DFT results

Formula & Case & Functional & Remark & Result \\
\hline
clean GaAs(110), strained by −3.0% in its plane & neutral Sb atom on As's site, 1.27 nm² cell & rev-vdW-DF2//r²SCAN+rVV10 & r2SCAN+rVV10 missed its lab check & E$_{seg}$ (layer 6 → top layer), negative if favorable -0.49 eV; energy change on moving the atom from the sixth layer to the second layer -0.11 eV; 6th-to-3rd-layer segregation energy, negative when segregation is favoured -0.11 eV; E$_{seg}$(6→4), negative = favourable -0.01 eV \\
clean GaAs(110) surface under −3.0% in-plane strain & neutral Al atom on Ga's site, 1.27 nm² simulation cell & rev-vdW-DF2//r²SCAN+rVV10 & r2SCAN+rVV10 missed its lab check & E$_{seg}$ (layer 6 → top layer), negative if favorable 0.22 eV; energy change on moving the atom from the sixth layer to the second layer 0.00 eV; 6th-to-3rd-layer segregation energy, negative when segregation is favoured 0.01 eV; E$_{seg}$(6→4), negative = favourable 0.00 eV \\
clean (110)-oriented GaAs surface & neutral O atom on As's site, 1.35 nm² simulation cell & RPBE//r²SCAN+rVV10 & r2SCAN+rVV10 missed its lab check; includes a rearrangement of the surface & E$_{seg}$ (layer 6 → top layer), negative if favorable -0.85 eV; 6th-to-3rd-layer segregation energy, negative when segregation is favoured -0.05 eV; E$_{seg}$(6→4), negative = favourable -0.09 eV \\